Relaxed structures from a DFT study of gaseous CrOCl4; name: tetrachlorooxochromium

They can include metastable forms and fragments. An ion may have rearranged or come apart. Learned potentials proposed many of the starting structures.

The cation of CrOCl4 (4 Cl, 1 Cr and 1 O atoms, charge +1, doublet), relaxed in ωB97X-D3(BJ):
6
pbc="F F F"
Cr 0.549 -0.017 -0.456
O -0.001 -1.044 -1.401
Cl -1.994 -0.823 1.539
Cl 1.761 -0.696 1.065
Cl 1.013 1.801 -1.33
Cl -1.328 0.779 0.584
